DFT results

Formula	System	Theory	Remark	Result
dissociation of adsorbed hfac into CF3C(O)CC(CF3)O* and H* on Rh(100)	hfac: hexafluoroacetylacetonate	harmonic transition-state theory on RPBE//rev-vdW-DF2	-	log10 of the forward rate constant in s⁻¹ at 200 °C 7.6; log10 of the forward rate constant in s⁻¹ at 300 °C 8.6; log10 of the forward rate constant in s⁻¹ at 400 °C 9.3; common logarithm of the rate constant of the back reaction in s⁻¹ per site, at 300 °C and unit coverages 5.8
surface reaction CH3CH(CH3)OH* → CH3CH(CH3)O* + H* on the (111) face of iridium at an initial methylcyclopentadienyl (MeCp) coverage of 1.9 nm⁻²	surface cell area 1.61 nm²	harmonic transition-state theory on rev-vdW-DF2	this method missed its lab check on clean surfaces' barriers; may be too fast, as any rise to the separated fragments isn't counted	log10 of the forward rate constant in s⁻¹ at 200 °C 7.3; log10 of the forward rate constant in s⁻¹ at 300 °C 8.1; log10 of the forward rate constant in s⁻¹ at 400 °C 8.6
reaction Ni(CH2CHCH2)(Cp)* → Ni(CH2CHCH2)* + (Cp)* on Ni-terminated δ-Ni2Si(100) (axes b < a < c) precovered with 2.9 N(CH3)2 per nm²	surface cell area 1.05 nm²	harmonic transition-state theory on r²SCAN+rVV10//rev-vdW-DF2	the same calculation in rev-vdW-DF2 missed its lab check on clean surfaces' barriers; the layer rearranges into a higher form than its reference, and a lower one may exist; an adsorbate's ring lies on the surface, and has nearly left its metal; the barrier may be too high, as the path starts above the reactants' lowest state; may be too fast, as any rise to the separated fragments isn't counted	log10 of the forward rate constant in s⁻¹ at 200 °C 2.0; log10 of the forward rate constant in s⁻¹ at 300 °C 4.0; log10 of the forward rate constant in s⁻¹ at 400 °C 5.4
reaction Ru(acac)2(CO)2* + H* → Ru(acac)(CO)2* + Hacac* on Al/Ru-terminated RuAl(110)	Hacac: acetylacetone (enol), acac: acetylacetonate	harmonic transition-state theory on rev-vdW-DF2	this method missed its lab check on barriers; the saddle is only one stage's, and another may be higher; DFT didn't follow the whole path	log₁₀(k1/s⁻¹), forward step, per site with θ = 1 for each adsorbed reactant, T = 200 °C -10.6; log₁₀(k1/s⁻¹), forward step, per site with θ = 1 for each adsorbed reactant, T = 300 °C -6.2; log₁₀(k1/s⁻¹), forward step, per site with θ = 1 for each adsorbed reactant, T = 400 °C -3.1; common logarithm of the rate constant of the back reaction in s⁻¹ per site, at 300 °C and unit coverages -12.6
the reaction Cu(hfac)(cod)* → Cu(CF3C(O)CC(CF3)O)(cod)* + H* on Al-terminated θ-CuAl2(001) precovered with 1.6 hfac per nm²	1.83 nm² cell, cod: 1,5-cyclooctadiene, hfac: hexafluoroacetylacetonate	harmonic transition-state theory on RPBE//rev-vdW-DF2	the surface itself rearranges; the layer rearranges into a higher form than its reference, and a lower one may exist; an adsorbed state may be short-lived; it may split as it lands; may be too fast, as any rise to the separated fragments isn't counted; the reactant is unbound in this method, so this means little	log10 of the forward rate constant in s⁻¹ at 200 °C -9.9; log10 of the forward rate constant in s⁻¹ at 300 °C -5.8; log10 of the forward rate constant in s⁻¹ at 400 °C -2.9
reaction O2* → 2 O* on Si-terminated ZrSi2(021) (axes c < a < b)	-	harmonic transition-state theory on RPBE//rev-vdW-DF2	it probably has a faster way to split; the saddle is mainly another motion than the bond's breaking	log10 of the forward rate constant in s⁻¹ at 200 °C 11.8; log10 of the forward rate constant in s⁻¹ at 300 °C 12.0; log10 of the forward rate constant in s⁻¹ at 400 °C 12.1; common logarithm of the rate constant of the back reaction in s⁻¹ per site, at 300 °C and unit coverages -28.2; reactive sticking coefficient at 300 °C (log10) 0.0
reaction Ru(EtCp)(dmpd)* → Ru(CH3C(CH)CHC(CH2)CH3)(EtCp)* + H* on Ru(10-15) precovered with 5.9 O per nm²	1.69 nm² cell, dmpd: 2,4-dimethylpentadienyl	harmonic transition-state theory on optB88-vdW//rev-vdW-DF2	the same calculation in rev-vdW-DF2 missed its lab check on clean surfaces' barriers; the layer rearranges into a higher form than its reference, and a lower one may exist; the search may have missed a lower arrangement of the layer; may be too fast, as any rise to the separated fragments isn't counted	log10 of the forward rate constant in s⁻¹ at 200 °C 8.3; log10 of the forward rate constant in s⁻¹ at 300 °C 9.2; log10 of the forward rate constant in s⁻¹ at 400 °C 9.8; log10 of the reactive sticking probability at 300 °C, assuming no blocking by the layer 0.0
SiH(CH3)3* dissociation into SiH(CH3)2* and CH3* on Mo(110) with 2.9 preadsorbed (CH3)3CN per nm²	surface cell area 1.75 nm²	harmonic transition-state theory on rev-vdW-DF2	this method missed its lab check on clean surfaces' barriers; only an estimate, as no saddle converged; may be too fast, as any rise to the separated fragments isn't counted	log10 of the forward rate constant in s⁻¹ at 200 °C 0.9; log10 of the forward rate constant in s⁻¹ at 300 °C 2.5; log10 of the forward rate constant in s⁻¹ at 400 °C 3.7; log10 of the reactive sticking probability at 300 °C, assuming no blocking by the layer -10.5
transfer of one hydrogen atom from SiH3N(CH3)2* to the surface, leaving SiH2N(CH3)2*, on Cl-modified CoSi(100) (Co/Si-terminated, 8.5 preadsorbed Cl/nm²)	surface cell area 1.17 nm²	harmonic transition-state theory on rev-vdW-DF2	this method missed its lab check on clean surfaces' barriers; the surface itself rearranges; the layer rearranges into a higher form than its reference, and a lower one may exist; may be too fast, as any rise to the separated fragments isn't counted	log10 of the forward rate constant in s⁻¹ at 200 °C 4.1; log10 of the forward rate constant in s⁻¹ at 300 °C 5.3; log10 of the forward rate constant in s⁻¹ at 400 °C 6.2
reaction AlH3(N(CH3)3)* → AlH2(N(CH3)3)* + H* on Al/Ir-terminated IrAl(110) precovered with 15.6 Ir per nm²	surface cell area 1.02 nm²	harmonic transition-state theory on r²SCAN+rVV10//rev-vdW-DF2	the same calculation in rev-vdW-DF2 missed its lab check on clean surfaces' barriers; a bond is so stretched that an adsorbate may be little more than its pieces; an adsorbed state may be short-lived; it may split as it lands; may be too fast, as any rise to the separated fragments isn't counted	log10 of the forward rate constant in s⁻¹ at 200 °C 11.0; log10 of the forward rate constant in s⁻¹ at 300 °C 11.3; log10 of the forward rate constant in s⁻¹ at 400 °C 11.6
the reaction Hf(CH3)2Cp2* → Hf(cyclo[CCHCHCHCH])(CH3)2(Cp)* + H* on Hf/N-terminated HfN(100)	-	harmonic transition-state theory on RPBE//rev-vdW-DF2	an adsorbed state has a lower form, perhaps behind a barrier; the saddle has no imaginary mode on a rigid slab; the reactant is unbound in this method, so this means little	log10 of the forward rate constant in s⁻¹ at 200 °C 2.7; log10 of the forward rate constant in s⁻¹ at 300 °C 4.1; log10 of the forward rate constant in s⁻¹ at 400 °C 5.2
the reaction AlClI3* → AlI3* + Cl* on Al-terminated NiAl(100)	-	harmonic transition-state theory on r²SCAN+rVV10//rev-vdW-DF2	the same calculation in rev-vdW-DF2 missed its lab check on barriers; an adsorbate has partly split	log10 of the forward rate constant in s⁻¹ at 200 °C 10.0; log10 of the forward rate constant in s⁻¹ at 300 °C 10.5; log10 of the forward rate constant in s⁻¹ at 400 °C 10.8